DFT results

interstitial H in amorphous In2O3 (in cells of 150 atoms), 150-atom model no. 4 by HSE06 (relaxed in HSE06) + transition-state theory with r²SCAN prefactors (remark: a learned potential made the glass; the activation energy is too high, to judge by measurements on In-Ga-Zn oxides) -> activation energy of the defect's diffusivity (charge +1, 100 to 400 °C) 1.19 eV, log10 of the diffusivity's Arrhenius prefactor in cm²/s (charge +1, 100 to 400 °C) -1.2